{"compound": "Br2 Cd1", "system": "two-dimensional structure", "method": "r2SCAN", "conduction band minimum below the vacuum level [eV]": 3.7}
{"compound": "ScInGa2O6", "space_group": "R3", "method": "MACE-MPA-0 (machine-learned potential)", "remark": "without LO-TO splitting", "maximum zone-center phonon frequency (no LO-TO splitting) [cm^-1]": 626}